First-principles data

At the r²SCAN+rVV10//rev-vdW-DF2 level, CH3CH2CH2CH2 adsorbed on Al/Ni-terminated NiAl(110) (remark: the same calculation in rev-vdW-DF2 missed its lab check) shows a formation energy relative to CH₄(g) and H₂(g) of 2.86 eV.
At the optB88-vdW//rev-vdW-DF2 level, surface-bound Al(C₂H₅)Cl on aluminum-terminated θ-CuAl₂(001) (remark: the same calculation in rev-vdW-DF2 missed its lab check) shows a reaction energy to form it from solid aluminum and gaseous CH₄, HCl and H₂ of -1.02 eV.
At the HISS level, interstitial O in amorphous In-Ga-Zn oxide (In:Ga:Zn = 3:1:2) (at a site where it rests at charge 0 as a peroxide ion, with O bonded to Ga at 1.95 Å, Zn at 2.38 Å, and O bonded to Zn at 1.98 Å, In at 2.40 Å, In at 2.50 Å, Fermi level at the conduction band minimum, against ½O2) (remark: a learned potential made the glass; not checked against measurements, and a related check on crystals missed; one site in one model; includes a lasting rearrangement of the glass) shows a ΔEf (charge -2) of -1.61 eV.
At the DD-PBE0 level, O interstitial in an amorphous In-Ga mixed oxide (In:Ga = 3:1 by moles of metal) (at a site where it rests at charge 0 as a peroxide ion, with O bonded to In at 2.18 Å, In at 2.20 Å, In at 2.37 Å, and O bonded to Ga at 2.14 Å, In at 2.19 Å, Fermi level at the conduction band minimum, against ½O2) (remark: a learned potential made the glass; not checked against measurements, and a related check on crystals missed; one site in one model) shows a ΔEf (charge 0) of 1.01 eV and a ΔEf (charge -2) of -0.62 eV.
According to r²SCAN+rVV10//rev-vdW-DF2, CH₂CN on Ni/Si-terminated NiSi(111) with 13.0 preadsorbed Si atoms per nm² (slab area 1.16 × 10⁻¹⁴ cm² per cell) (remark: the same calculation in rev-vdW-DF2 missed its lab check on clean surfaces) has a formation energy taking CH₄(g), NH₃(g) and H₂(g) as reference states of 2.56 eV and a change in adsorption energy relative to the clean surface (positive = weaker binding) of 0.37 eV.
At the rev-vdW-DF2 level, CH₃C(O)CHC(O)O adsorbed on the Cu(111) surface (remark: this method missed its lab check) shows a formation energy taking CH₄(g), H₂O(g) and H₂(g) as reference states of 5.16 eV.
At the DFT-HSE06 level, an O₂_i molecule in a-In-Ga-Zn-O at an In:Ga:Zn atomic ratio of 2:1:3 (at a site beside a void where it rests at charge 0 as a triplet O2 molecule, with O bonded to Zn at 2.32 Å, and O bonded to Zn at 2.35 Å, Fermi level at the conduction band minimum, against O2 gas) (remark: a learned potential made the glass; not checked against measurements, and a related check on crystals missed; without dispersion; one site in one model; includes a lasting rearrangement of the glass) shows a ΔEf (charge 0) of 2.07 eV.
According to r²SCAN+rVV10//rev-vdW-DF2, CCHCHCHC(C)CC adsorbed on the Mo(321) surface (remark: the same calculation in rev-vdW-DF2 missed its lab check) has a formation energy relative to CH₄(g) and H₂(g) of 7.79 eV.
At the optB88-vdW//rev-vdW-DF2 level, SiClI adsorbed on the Si-terminated Mo₃Si(110) surface (remark: the same calculation in rev-vdW-DF2 missed its lab check) shows a formation energy relative to HCl(g), SiH₄(g), HI(g) and H₂(g) of -2.79 eV.
At the RPBE//rev-vdW-DF2 level, PF adsorbed on δ-Ni₂Si(100) (b < a < c setting) with Ni termination (remark: the same calculation in rev-vdW-DF2 missed its lab check) shows a formation energy taking HF(g), PH₃(g) and H₂(g) as reference states of -1.04 eV.
At the RPBE//rev-vdW-DF2 level, IrH adsorbed on the Ir(111) surface (remark: the same calculation in rev-vdW-DF2 missed its lab check) shows a ΔE_form with Ir(s) and H₂(g) as reference states of 1.23 eV.
At the DFT-HSE06 level, interstitial H in a non-crystalline In-Ga-Zn mixed oxide (In:Ga:Zn = 1:2:1 by moles of metal) (5-site average, 1 In and 1 Ga neighboring the hydroxyl O, EF = EC, ½H₂ reference) (remark: a learned potential made the glass; not checked against measurements) shows a ΔEf (charge +1) of -0.56 eV.
At the RPBE//rev-vdW-DF2 level, CH₃C(CH)NCCHN(ads) on CoSi(100) with Co/Si termination (remark: the same calculation in rev-vdW-DF2 missed its lab check) shows a formation energy taking CH₄(g), NH₃(g) and H₂(g) as reference states of 8.73 eV.
According to DFT-HSE06, N on O's site in amorphous In-Ga-Zn oxide (In:Ga:Zn = 2:2:1) (at an O site originally bonded to Ga at 1.93 Å, In at 2.09 Å, Zn at 2.15 Å, In at 2.15 Å, Fermi level at the conduction band minimum, against ½N2 and ½O2) (remark: a learned potential made the glass; not checked against measurements, and a related check on crystals missed; one site in one model) has a ΔEf (charge +1) of 5.77 eV and a ΔEf (charge -1) of 4.18 eV.
At the DFT-HSE06 level, O interstitial in an amorphous In-Zn mixed oxide (In:Zn = 5:1 by moles of metal) (peroxide dumbbell when relaxed at charge 0, O–In bonds of 2.16/2.24 Å at one end and 2.16/2.28 Å at the other, εF at CBM, vs. ½O₂) (remark: a learned potential made the glass; not checked against measurements, and a related check on crystals missed; a single hole may be bound too weakly; one site in one model; includes a lasting rearrangement of the glass) shows a ΔEf (charge -1) of 0.72 eV.
According to optB88-vdW//rev-vdW-DF2, CH₃CH₂CH adsorbed on the Rh(111) surface (remark: the same calculation in rev-vdW-DF2 missed its lab check; some starts fell apart, so it may be short-lived) has a formation energy relative to CH₄(g) and H₂(g) of 1.67 eV.
According to DFT-r2SCAN, interstitial Cl in amorphous InGaZnO₄ (cooling rate of 3 × 10¹² K/s) (vs. ½Cl₂, Fermi level set to the CB edge, relaxed site structure for q = -1: twofold-coordinated chloride, r(Cl–Zn) = 2.29 Å and 2.46 Å) (remark: a learned potential made the glass; not checked against measurements; one site in one model) has a ΔEf (charge -1) of -1.14 eV.
At the DD-PBE0 level, one N atom replacing one O atom in amorphous In-Ga oxide (In:Ga atomic ratio 1:1) (O site originally coordinated by three Ga (1.89, 1.92, 2.20 Å) and one In (2.16 Å), EF at the CBM, relative to ½N₂ and ½O₂) (remark: a learned potential made the glass; not checked against measurements, and a related check on crystals missed; a single hole may be bound too weakly; one site in one model) shows a ΔEf (charge 0) of 4.98 eV.
At the optB88-vdW//rev-vdW-DF2 level, Ti(N(CH3)2)3(NH3)Cp adsorbed on N/Ti-terminated TiN(100) (remark: the same calculation in rev-vdW-DF2 missed its lab check) shows a reaction energy to form it from solid titanium and gaseous CH₄, NH₃ and H₂ of 6.95 eV.
At the r²SCAN+rVV10//rev-vdW-DF2 level, CH₂CHCH₂(ads) on CoAl(110) with Al/Co termination (remark: the same calculation in rev-vdW-DF2 missed its lab check; the slab's lower magnetic state isn't used) shows a formation energy relative to CH₄(g) and H₂(g) of 2.15 eV.
At the DFT-r2SCAN level, oxygen vacancy near the a-HfO₂/a-InGa₃Zn₂O₈ interface (a-InGa₃Zn₂O₈ side, 6.3 Å from interface 2, local coordination 3 Ga + 1 Zn, Fermi level at the valence band maximum of a-InGa₃Zn₂O₈, O₂ molecule reference) (remark: one site in one model; not checked against measurements) shows a ΔEf, charge state +1 of 3.08 eV and a ΔEf, charge state 0 of 3.90 eV.
According to DD-PBE0, a self-trapped hole center in the peroxide configuration (q = +2) in amorphous In-Ga-Zn oxide (1:4:1 cation ratio) (on atoms within a few Å of an O site at the top of the valence band, originally bonded to Ga at 1.82 Å, Zn at 2.00 Å, In at 2.12 Å, Fermi level at the conduction band minimum, against the perfect film) (remark: a learned potential made the glass; not checked against measurements, and a related check on crystals missed; one site in one model) has a ΔEf (charge +2) of 5.63 eV.
At the HSE06 (relaxed in HSE06) level, a substitutional nitrogen impurity (N_O) in amorphous In-Ga-Zn-O of composition In:Ga:Zn = 5:1:3 (EF at CBM, vs. ½N₂ and ½O₂, original O-site coordination: 1 Zn (2.10 Å) + 3 In (2.10, 2.12, 2.33 Å)) (remark: a learned potential made the glass; not checked against measurements, and a related check on crystals missed; one site in one model) shows a ΔEf (charge +1) of 5.98 eV, a ΔEf (charge 0) of 5.02 eV and a ΔEf (charge -1) of 4.03 eV.
According to optB88-vdW//rev-vdW-DF2, CHC on Ru(0001) with 3.9 preadsorbed O atoms per nm² (slab area 1.02 × 10⁻¹⁴ cm² per cell) (remark: the same calculation in rev-vdW-DF2 missed its lab check on clean surfaces) has a formation energy relative to CH₄(g) and H₂(g) of 2.62 eV and a change in adsorption energy relative to the clean surface (positive = weaker binding) of 0.66 eV.
According to RPBE//rev-vdW-DF2, Ta(NH₂)(HF)F₂/ε-TaN(101̄1) (N-terminated surface) (remark: the same calculation in rev-vdW-DF2 missed its lab check; some starts fell apart, so it may be short-lived) has a reaction energy to form it from solid tantalum and gaseous HF, NH₃ and H₂ of -3.86 eV.
According to HSE06 (relaxed in HSE06), interstitial O in amorphous In-Ga-Zn oxide (In:Ga:Zn = 1:1:4) (at a site where it rests at charge 0 as a peroxide ion, with O bonded to Zn at 1.94 Å, Zn at 1.94 Å, In at 2.54 Å, and O bonded to In at 2.12 Å, Zn at 2.21 Å, Fermi level at the conduction band minimum, against ½O2) (remark: a learned potential made the glass; not checked against measurements, and a related check on crystals missed; one site in one model; a lower form of another sort isn't counted) has a ΔEf (charge -1) of 0.34 eV.
According to DFT-r2SCAN, F on O's site in amorphous In-Ga-Zn oxide (In:Ga:Zn = 2:1:1) (at an O site originally bonded to Ga at 1.86 Å, Ga at 1.90 Å, In at 2.05 Å, Fermi level at the conduction band minimum, against ½F2 and ½O2) (remark: a learned potential made the glass; not checked against measurements; one site in one model; includes a lasting rearrangement of the glass) has a ΔEf (charge -1) of -0.34 eV.
At the optB88-vdW//rev-vdW-DF2 level, CH3C(C)C adsorbed on Ni(111) (remark: the same calculation in rev-vdW-DF2 missed its lab check) shows a formation energy relative to CH₄(g) and H₂(g) of 4.64 eV.
At the DFT-HSE06 level, N on O's site in amorphous In-Zn oxide (In:Zn = 1:3) (at an O site originally bonded to Zn at 1.95 Å, Zn at 2.00 Å, Zn at 2.03 Å, In at 2.05 Å, Fermi level at the conduction band minimum, against ½N2 and ½O2) (remark: a learned potential made the glass; not checked against measurements, and a related check on crystals missed; a single hole may be bound too weakly; one site in one model) shows a ΔEf (charge 0) of 4.86 eV.
At the HISS level, an O vacancy near the SiO₂/GaN interface, polar faces of GaN (1.8 Å into the amorphous SiO2 from interface 2, the N face, (000-1), of GaN against SiO2, at a site bonded to 1 Ga + 1 Si, Fermi level at the VBM of GaN, against O2 molecules) (remark: one site in one model; the defect moves or rebonds away from this site; not converged with the cell's size; not checked against measurements) shows a ΔEf, charge state +2 of -0.41 eV and a ΔEf, charge state +1 of 2.66 eV.
At the DFT-HSE06 level, one Cl atom replacing one O atom in amorphous Ga-Zn oxide (Ga:Zn atomic ratio 1:5) (EF at CBM, vs. ½Cl₂ and ½O₂, original O-site coordination: 1 Ga (1.84 Å) + 3 Zn (1.96, 2.06, 2.15 Å)) (remark: a learned potential made the glass; not checked against measurements; one site in one model; the ion has left its site, so it's more like an interstitial near a neutral vacancy) shows a ΔEf (charge -1) of 1.92 eV.
At the HISS level, the H interstitial at Si₃N₄/polar GaN interfaces (0.2 Å into the amorphous Si3N4 from interface 2, the N face, (000-1), of GaN against Si3N4, bonded to 1 N at charge +1, bonded to 1 N at charge -1, Fermi level at the VBM of GaN, against H2 molecules) (remark: one site in one model; the H stays a proton, with its electrons on the stack's own atoms; its depth differs with its charge; not checked against measurements) shows a ΔEf, charge state -1 of 2.57 eV.